bare Rh(111) slab, surface Rh atom (bonded to 9 Rh, and to Cl of the adsorbate; level with the adsorbate-free surface's top heavy atom; one of 3 alike) beside intact adsorbed SiHCl3, surface coverage 1.01 nm⁻² | RPBE ΔSCF on r2SCAN+rVV10 geometries (remark: its lab check passed, but had no case like this; at best metastable, as a reacted form is lower) | BE(Rh 3d5/2) relative to the Fermi edge with single-line experimental calibration 306.76 eV | Rh 3d5/2 core-level shift with respect to the substrate line -0.46 eV